Computed values

According to DFT (LDA), the (010) surface of TiSiO4 (Cmmm) (9.4 Å film) has a nearest-neighbor distance averaged over all atoms of 1.804 Å, a slab thickness between the outermost nuclei of 8.556 Å and a smallest interatomic separation of 1.698 Å. According to DFT-PBE, the (11-20) surface plane of As2 Bi1 Ga2 In1 (P3m1) (t_film = 6.4 Å) has a nearest-neighbor distance averaged over all atoms of 2.597 Å, a slab thickness between the outermost nuclei of 5.436 Å and a smallest interatomic separation of 2.489 Å.